formula  symmetry  method  result
ThSi2-type YbSi2  -  r2SCAN  absorptive part of the interband relative permittivity at 3 eV 11; absorptive part of the interband relative permittivity at 5 eV 9.2
Au4Mg2CaBa  R-3m  r2SCAN  absorptive part of the interband relative permittivity at 3 eV 4.5; absorptive part of the interband relative permittivity at 5 eV 4.4
SrAg2Zn10  Fmmm  r2SCAN  absorptive part of the interband relative permittivity at 0.5 eV 129; absorptive part of the interband relative permittivity at 0.75 eV 78; absorptive part of the interband relative permittivity at 1 eV 44; absorptive part of the interband relative permittivity at 1.25 eV 29; absorptive part of the interband relative permittivity at 1.5 eV 26; absorptive part of the interband relative permittivity at 2 eV 18
HfTi2Rh3  P4/mmm  r2SCAN  absorptive part of the interband relative permittivity at 3 eV 18; absorptive part of the interband relative permittivity at 5 eV 13
antiperovskite Yb3SnO  Pm-3m  r2SCAN  absorptive part of the interband relative permittivity at 3 eV 11; absorptive part of the interband relative permittivity at 5 eV 7.6
In3Au2Pd3  P63/mcm  r2SCAN  absorptive part of the interband relative permittivity at 3 eV 8.9; absorptive part of the interband relative permittivity at 5 eV 6.5
La3Rh4Bi2Sb2  P-3m1  r2SCAN  absorptive part of the interband relative permittivity at 0.5 eV 30; absorptive part of the interband relative permittivity at 0.75 eV 37; absorptive part of the interband relative permittivity at 1 eV 27; absorptive part of the interband relative permittivity at 1.25 eV 26; absorptive part of the interband relative permittivity at 1.5 eV 20; absorptive part of the interband relative permittivity at 2 eV 15
Cu3NiZr2Si4  P-4m2  r2SCAN  absorptive part of the interband relative permittivity at 3 eV 15; absorptive part of the interband relative permittivity at 5 eV 10